- U-Pt compound UPt in No. 166, (11-20) surface, 8.5 Å film: DFT-LDA net spin moment 0.4 Bohr magnetons per atom
- LiLuTe<sub>2</sub> (lithium lutetium telluride) in No. 164, neutral H interstitial, 36-atom cell, from the pure elements: r2SCAN+rVV10 defect formation enthalpy ΔH<sub>f</sub> 1.5 eV
- Ta-V-Mo compound Ta<sub>2</sub>V<sub>3</sub>Mo in No. 166, Nb-for-vanadium substitution, 1 in 12: SevenNet-l3i5 (machine-learned potential) energy of substitution 0.4 eV
- Mo<sub>7</sub>RuN<sub>8</sub> (molybdenum ruthenium nitride) in No. 156, C-for-N substitution (site 4 of 4), 1 in 16: GGA-PBEsol energy of substitution 1.1 eV
- Ba<sub>2</sub>NiN<sub>2</sub> (barium nickel nitride) in No. 139: GGA-PBEsol net spin moment 0.4 Bohr magnetons per atom
- Sc<sub>8</sub>Se<sub>7</sub>Te in No. 12: r²SCAN formation energy per atom -1.8 eV/atom
- CaPdF<sub>4</sub> (calcium palladium fluoride) in No. 140, Bi-for-Ca substitution, 1 in 4: r²SCAN (remark: doubtful) total spin magnetic moment of the cell 0.316 μB, maximum site-projected spin moment 0.269 μB
- Pt-Zn-Ga compound Pt<sub>2</sub>ZnGa<sub>2</sub> in No. 127: GGA-PBEsol formation energy per atom -0.5 eV/atom
- shandite-type Pb<sub>2</sub>Pd<sub>3</sub>Se<sub>2</sub>, Sb-for-Pb substitution (6-fold site), 1 in 8: r²SCAN energy of substitution 0.6 eV
- Ti<sub>4</sub>Co<sub>7</sub>Ge<sub>6</sub> (titanium cobalt germanide) in No. 229: GGA-PBEsol density of states within about 0.4 eV of the Fermi energy 0.762 states/eV per atom
- K<sub>4</sub>CdCl<sub>6</sub> (potassium cadmium chloride) in No. 167, Zn-for-Cd substitution, 1 in 4: PET-OMat-S (machine-learned potential) energy of substitution 0.1 eV
- Al<sub>3</sub>As<sub>6</sub>Ga<sub>5</sub>P<sub>2</sub> in No. 6: r²SCAN lattice constant a 6.883 Å, unit-cell parameter b 3.975 Å, unit-cell parameter c 13.17 Å
- Ag<sub>5</sub>Br<sub>2</sub>F<sub>3</sub> in No. 12: GGA-PBEsol minimum interatomic distance 2.354 Å
- CSi<sub>6</sub>Sn<sub>3</sub>(010) in No. 44, 3.9 Å film: r²SCAN conduction band minimum below the vacuum level 4.7 eV
- CuC<sub>4</sub>N<sub>2</sub>H<sub>4</sub>Cl<sub>2</sub>, neutral C antisite on the N site in a sheet, 26-atom cell: r2SCAN+rVV10 conduction band minimum below the vacuum level 4.9 eV
- HgSe<sub>2</sub>Te<sub>2</sub>Zn<sub>3</sub> in No. 156, Bi-for-Se substitution (next to 4 Zn), 1 in 8: r2SCAN+rVV10 (remark: doubtful: the moment doesn't fit the electron count, so bands are partly filled on this k-mesh) calculated widest band gap in the vicinity of the Fermi level 0.368 eV, calculated highest occupied to lowest unoccupied eigenvalue gap 0.000 eV